Calculated properties

Mg-doped 3C-SiC (F-43m) with 3.12% of the Si sites substituted (1.5×10²¹ cm⁻³), periodic dopants in charge state q = 0, undoped lattice parameters from r2SCAN, w/o SOC; DFT-r2SCAN (remark: not checked against measurements; its carriers are neither clearly free nor bound; the valence band edge is ill-defined); calculated mean position of the second-lowest minority-spin-channel impurity band within the gap with respect to the valence-band top 0.52 eV; calculated bottom of the second-lowest minority-spin impurity band in the gap above the valence band edge 0.45 eV; calculated top edge of the second-lowest spin-minority impurity band in the band gap relative to the valence band maximum 0.60 eV; filling fraction of the second-lowest in-gap impurity band in the minority-spin channel 4 %; fraction on Mg of the second-lowest minority-spin impurity band in the band gap 5 %; percentage of the second-lowest-energy minority-spin dopant-induced gap band residing on atoms next to magnesium 43 %
columbium (Nb) (Im-3m, #229), dissolved La; RPBE on r2SCAN geometries (remark: the same calculation in r2SCAN missed its lab check on differences between solutes); equilibrium vacancy-mechanism diffusion activation energy Q, measured from its lowest-energy site 2.71 eV
aluminium nitride (AlN), Al-site Li (Li_{Al}), total spin moment of 1 μB in the -1 charge state and 0 μB in the -2 charge state; HISS (remark: such values missed their lab check); luminescence band width at 0 K for capture of an electron by the defect with charge -1 0.65 eV; photoluminescence linewidth at 0 K for recombination of a valence-band hole with the defect in charge state -2 0.60 eV
an N dangling bond (backed by two Si and one Ga) with O in place of the N near the interface of Si3N4 on the polar faces of Al0.25Ga0.75N, 1.4 Å into the amorphous Si3N4 from interface 1, the metal face, (0001), of Al0.25Ga0.75N against Si3N4; DFT-HSE06 (remark: one site in one model; the defect moves or rebonds away from this site); net spin moment of the cell at charge 0 0.00 Bohr magnetons; shortest interatomic distance from the O atom to a bonded neighbour, Si, charge state 0 1.629 Å; net atomic charge on the O atom from IAO population analysis, charge state 0 -0.87 e
crystalline InGaZnO4 (R3m) at a substitutional Pb doping level of 3.1×10²¹/cm³ (Zn-site fraction 25%), periodically doped crystal, Ga and Zn segregated by layer, neutral dopants in a C_s configuration, cell held at the pristine r2SCAN size and shape, no spin-orbit interaction; HSE06 on r2SCAN geometries (remark: not checked against measurements; the host is distorted throughout the cell); calculated minimum filled-to-empty band gap E_gap of the doped material across the Brillouin-zone sampling points 1.946 eV
gallium monophosphide (GaP), P-site O adjacent to Ga-site Zn (O_{P}–Zn_{Ga}), lowest-energy configuration for each charge state; DFT-r2SCAN (remark: not checked against measurements); lowest principal value of the force dipole tensor at defect charge q = 0 (positive when it dilates the crystal) -9.4 eV; median of the three elastic dipole tensor eigenvalues for the defect with charge 0 (positive when the crystal tends to expand) -9.4 eV; P_1 in the 0 charge state (elastic dipole principal values ordered P_1 ≥ P_2 ≥ P_3, positive for dilatation of the crystal) -1.9 eV
decomposition of surface-bound HCOOH to surface-bound COOH and H on Mo(321) with 9.0 coadsorbed CO per nm², in-plane cell area 1.11 nm²; rev-vdW-DF2 (remark: this method missed its lab check on clean surfaces' barriers; the layer has a lower arrangement that the search missed; the layer rearranges into a higher form than its reference, and a lower one may exist; the search may have missed a lower arrangement of the layer); ΔE_TS relative to the clean surface (gas-phase reference for both) 0.75 eV
o-hafnium(IV) oxide (Pca2_1, #29), interstitial Al (Al_{i}); DD-RSH-CAM; d_min(Al–O), q = -3 1.83 Å